| formula | symmetry | system | theory | remark | result |
|---|---|---|---|---|---|
| HfO2 | Pca21 | C on O's site, on the O site with 4 Hf neighbours at a mean 2.18 Å, net spin 0 μB at charge +4 and 1 μB at charge +3, in a metastable form at charge +4 | HISS | it has rearranged away from the named sites; such values missed their lab check | FWHM at 0 K of the luminescence from electron capture by a centre of charge +4 0.56 eV; FWHM at 0 K of the luminescence from hole capture by a centre of charge +3 0.59 eV |
| alpha-Al2O3 | R-3c | Ni on Al's site, net spin 0 μB at charge +1 and 1 μB at charge 0 | DD-r2SCAN | a lower electronic state was found; such values missed their lab check | FWHM at 0 K of the luminescence from electron capture by a centre of charge +1 0.75 eV |
| monoclinic O2Zr | P2_1/c | Sb dopant on a Zr site, total magnetic moment 0 μB for q = +1 and 1 μB for q = 0 | r2SCAN | one charge is never the lowest (negative U); the host also self-traps holes; such values missed their lab check | FWHM at 0 K of the luminescence from hole capture by a centre of charge 0 0.56 eV |
| 4H-CSi | - | Al dopant on a C site, hexagonal C site, spin moment 1 μB in charge state 0 and 0 μB in charge state -1, metastable in charge state -1 | HISS | the same atoms are lower as another defect; such values missed their lab check | FWHM at 0 K of the luminescence from electron capture by a centre of charge 0 0.42 eV; FWHM at 0 K of the luminescence from hole capture by a centre of charge -1 0.40 eV |